C1 Mg1 Th1 [No. 129] | r2SCAN meta-GGA | ρ_calc: 7.29 g/cm³ | decomposition energy (negative if stable): -26 meV/atom | cohesion energy: 5.39 eV/atom | DOS at the Fermi level: 0.25 per eV per atom
Ba1 O1 Se1 Zn1 [No. 63] | r2SCAN+rVV10 | ρ_calc: 6.02 g/cm³ | decomposition energy (negative if stable): 6 meV/atom | cohesion energy: 4.39 eV/atom
(010)-oriented Mo1 Rb2 S4 surface [No. 62] | r2SCAN+rVV10 | surface energy per unit area: 0.3 J/m^2
Ba1 Te3 Zr1 [No. 62] | HSE06 hybrid DFT | computed direct gap E_g^dir: 0.34 eV